Task: estimate the RPA+rSE@PBEsol//r2SCAN+rVV10 result for GaMe3 adsorbed on fluorinated α-Al2O3(0001), with 15.3 bridging F per nm² (coverage 0.73 per nm², intact) (remark: not checked against measurements).
Answer: adsorption energy (negative if bound) -0.33 eV

Task: estimate the r2SCAN meta-GGA result for an O atom (bonded to 2 Ga and 1 Zn; 3.25 Å from the defect) at interstitial H (charge -1; as a hydroxyl; nearest metals Zn at 2.3 Å, Ga at 2.3 Å, Ga at 2.5 Å, Ga at 3.2 Å and Zn at 3.3 Å) in amorphous Ga-Zn-O with Ga:Zn = 1:1 (remark: such values missed their lab check; a learned potential made the glass; it may ionize in a larger cell; metals trap two of the electrons, and in HSE06 such forms are almost never as stable as charge +1; includes a lasting rearrangement of the glass).
Answer: quadrupole coupling C_Q of ¹⁷O 4.66 MHz and field-gradient asymmetry η 0.69

Q: What does ωB97X-D3(BJ) give for gaseous GaF2(OH)⁺ (doublet, cation of: difluoro(hydroxo)gallium)?
A: The Hirshfeld charge on the Ga atom is 1.02 e, the Hirshfeld charge on each F atom is -0.19 e, the Hirshfeld charge on the hydroxo ligand is 0.36 e, the Hirshfeld spin population on the Ga atom is 0.02, the Hirshfeld spin population on each F atom is 0.01 and the Hirshfeld spin population on the hydroxo ligand is 0.97.

Q: What does r2SCAN+rVV10 give for a surface Ir atom (bonded to O and 9 Ir, and to Zn of the adsorbate; 1.2 Å below the adsorbate-free surface's top heavy atom; one of 3 alike) beside reacted ZnMe2 (split into CH3Zn (on Ir) and CH3 (on Ir)) on Ir(111)-(2×2) with 0.25 ML of O in fcc sites (surface coverage 0.98 nm⁻²) (remark: other products may be lower)?
A: The bond length Ir-O is 2.05 Å, the shortest bond length Ir-Ir is 2.65 Å, the longest bond length Ir-Ir is 2.81 Å and the bond length Ir-Zn (to the adsorbate) is 2.65 Å.

Q: What does scalar-relativistic ωB97M-V give for an isolated pair of neutral Ti and W atoms (lowest electronic state found, classical scattering by the repulsive part of the potential, by centre-of-mass energy) (remark: not checked against measurements)?
A: The momentum-transfer cross section (at 100 eV) is 3.90 Å², the momentum-transfer cross section (at 300 eV) is 2.57 Å², the momentum-transfer cross section (at 1000 eV) is 1.48 Å² and the momentum-transfer cross section (at 3000 eV) is 0.795 Å².

Task: estimate the DFT-LDA result for polar orthorhombic (Pca21) Hf0.5Zr0.5O2 with Ti on 6.25% of the cation sites ((001) film at 0% biaxial strain, one quasi-random Hf15Zr15Ti2O64 cell, single domain, axis 1 the long one and 3 along the polarization as counted from fluorite) (remark: not checked against measurements).
Answer: elastic constant C44 89 GPa, elastic constant C55 93 GPa and elastic constant C66 135 GPa

Task: estimate the optB88-vdW//r2SCAN+rVV10 result for (benzene)(1,3-cyclohexadiene)ruthenium adsorbed on a full inhibitor layer of bis(dimethylamino)dimethylsilane (bound by SiMe2(NMe2)2 → SiC4H12N* + C2H6N*; 1.1 per nm²), less one molecule per cell, on pristine (100) surface of TiN (1.78 nm² periodic slab model) (remark: not checked against measurements).
Answer: molecular adsorption energy (negative if bound) -1.05 eV

Task: estimate the LAK result for La6Pd13Zn4 in Im-3m (r2SCAN structure).
Answer: mean Fermi velocity 4.06 ×10⁵ m/s

Q: What does r2SCAN+rVV10 give for polar orthorhombic (Pca21) Hf₀.₅Zr₀.₅O₂ with Ga on 6.25% of the cation sites and compensating vacancies on 1.56% of the O sites ((111) film, εxx = εyy = -1%, single SQS cell (Hf₁₅Zr₁₅Ga₂O₆₃))?
A: The volume per cation site is 32.99 Å³, the mean polar displacement of the anions from their fluorite sites is 0.245 Å and the mean in-plane stress (positive if tensile) is -3.7 GPa.

Task: estimate the TASK on r2SCAN geometries result for phosphorus-doped SiGe (F-43m) with a dopant concentration of 8.7×10²⁰ atoms/cm³ (3.7% of the silicon replaced) (ordered-alloy model without spin-orbit coupling, periodic arrangement of neutral dopant atoms, undoped bulk r2SCAN cell dimensions) (remark: not checked against measurements).
Answer: number of free electrons per dopant 1

Task: estimate the HSE06-D3(BJ)//r2SCAN+rVV10 result for HfCl4 adsorbed on a full inhibitor layer of methanesulfonic acid (bound by MeSO3H + NH2* → CH3SO3* + NH3; 3.4 per nm²), less one molecule per cell, on amorphous Si₃N₄, surface groups: 4.3 NH₂/nm² + 4.3 NH/nm² (1.16 nm² periodic slab model) (remark: not checked against measurements; a better pose may have been missed; one patch of a glass that a learned potential made; the slab has a lower form).
Answer: molecular adsorption energy (negative if bound) -1.34 eV

Q: What does r2SCAN meta-GGA give for interstitial Mo in amorphous Ni₅₅W₄₅ (seeded in the largest open-volume sites and relaxed, site-averaged) (remark: not checked against measurements; a learned potential made the glass)?
A: The solution energy (against bulk Mo) is 0.70 eV.

Task: estimate the DD-r2SCAN result for manganese on the hafnium site in monoclinic hafnium(IV) oxide in P2₁/c, No. 14 (total magnetic moment 3 μB for q = 0 and 4 μB for q = -1) (remark: the host also self-traps holes; such barriers missed their lab check, and real ones can be far lower).
Answer: Marcus capture barrier (hole capture at charge -1) 0.15 eV

Q: What does r2SCAN+rVV10 give for the etch step (*Ge)2(*GeH)GeF + HF(g) + NH3(g) → (*Ge)(*GeH)GeF2 + *GeH + NH3(g) (HF breaking the Ge-Ge back bond, with NH3 as the proton's relay) on Ge(100)-(2×1), with one H on each dimer atom (1.28 nm² cell) (remark: the saddle covers only a later part of the step)?
A: The lower bound on the transition state's imaginary frequency is 744 cm-1.

Task: estimate the r2SCAN meta-GGA result for an In atom (with a share of the trapped electrons; neighbours O at 2.20, 2.27 and 2.35 Å; nearest metal Zn at 2.88 Å; 3.05 Å from the defect) at interstitial H (charge -1; as a hydroxyl; nearest metals Ga at 2.4 Å, Zn at 2.5 Å, In at 3.1 Å, Ga at 3.4 Å and Zn at 3.7 Å) in amorphous oxide with a metal composition of In:Ga:Zn = 1:3:2 (remark: a learned potential made the glass; it may ionize in a larger cell; metals trap two of the electrons, and in HSE06 such forms are almost never as stable as charge +1).
Answer: gain of s electrons in the atom's sphere (relative to the same atom without the defect) 0.32

Task: estimate the RPBE on r2SCAN geometries result for dissolved Mo in WN in Pm-3m (rich limits set by the pure elements or spontaneous vacancies, ignoring other compounds) (remark: not checked against measurements; this route is in doubt).
Answer: equilibrium activation energy of diffusion as an interstitial, from its most stable site (W-rich) 5.84 eV and equilibrium activation energy of diffusion as an interstitial, from its most stable site (N-rich) 6.31 eV